DFT results

- gallium hafnium telluride GaHf<sub>2</sub>Te<sub>4</sub> (C2/m, monoclinic): r2SCAN+rVV10 absorptive part of the interband relative permittivity at 0.5 eV 3.1, absorptive part of the interband relative permittivity at 0.75 eV 2.9, absorptive part of the interband relative permittivity at 1 eV 1.8, absorptive part of the interband relative permittivity at 1.25 eV 7.7, absorptive part of the interband relative permittivity at 1.5 eV 13, absorptive part of the interband relative permittivity at 2 eV 9.0
- Ba<sub>2</sub>Ag<sub>4</sub>GaSn<sub>3</sub> intermetallic (P-4m2, tetragonal): r2SCAN absorptive part of the interband relative permittivity at 0.5 eV 52, absorptive part of the interband relative permittivity at 0.75 eV 33, absorptive part of the interband relative permittivity at 1 eV 28, absorptive part of the interband relative permittivity at 1.25 eV 21, absorptive part of the interband relative permittivity at 1.5 eV 14, absorptive part of the interband relative permittivity at 2 eV 9.3
- Sc<sub>4</sub>OsCu<sub>2</sub>Ga intermetallic (R-3m, rhombohedral): r2SCAN absorptive part of the interband relative permittivity at 3 eV 12, absorptive part of the interband relative permittivity at 5 eV 10
- Sr<sub>2</sub>YAu<sub>4</sub>Ga<sub>3</sub> intermetallic (P-4m2, tetragonal): r2SCAN absorptive part of the interband relative permittivity at 0.5 eV 66, absorptive part of the interband relative permittivity at 0.75 eV 57, absorptive part of the interband relative permittivity at 1 eV 32, absorptive part of the interband relative permittivity at 1.25 eV 21, absorptive part of the interband relative permittivity at 1.5 eV 27, absorptive part of the interband relative permittivity at 2 eV 16
- RhYBC (P4/nmm, tetragonal): r2SCAN absorptive part of the interband relative permittivity at 3 eV 10, absorptive part of the interband relative permittivity at 5 eV 5.6
- ScZn<sub>3</sub> intermetallic (Fm-3m, cubic): r2SCAN absorptive part of the interband relative permittivity at 3 eV 18, absorptive part of the interband relative permittivity at 5 eV 9.2
- CaBiMgO4 (Imma): r2SCAN absorptive part of the interband relative permittivity at 3 eV 0.74, absorptive part of the interband relative permittivity at 5 eV 1.3
- ordered Hf<sub>0.5</sub>Zr<sub>0.5</sub>RhCuIn (P-4m2, tetragonal): r2SCAN absorptive part of the interband relative permittivity at 3 eV 14, absorptive part of the interband relative permittivity at 5 eV 10
- Zr<sub>3</sub>Ni<sub>2</sub> intermetallic (Immm, orthorhombic): r2SCAN absorptive part of the interband relative permittivity at 0.5 eV 82, absorptive part of the interband relative permittivity at 0.75 eV 49, absorptive part of the interband relative permittivity at 1 eV 38, absorptive part of the interband relative permittivity at 1.25 eV 35, absorptive part of the interband relative permittivity at 1.5 eV 37, absorptive part of the interband relative permittivity at 2 eV 24
- Ba<sub>2</sub>Rh<sub>3</sub> intermetallic (P-3m1, trigonal): r2SCAN+rVV10 absorptive part of the interband relative permittivity at 3 eV 9.2, absorptive part of the interband relative permittivity at 5 eV 4.2
- Hf3Rh2CuAl3 (P-62m): r2SCAN absorptive part of the interband relative permittivity at 3 eV 16, absorptive part of the interband relative permittivity at 5 eV 11
- LaNi<sub>3</sub>Rh<sub>2</sub> intermetallic (Cmmm, orthorhombic): r2SCAN absorptive part of the interband relative permittivity at 3 eV 13, absorptive part of the interband relative permittivity at 5 eV 6.5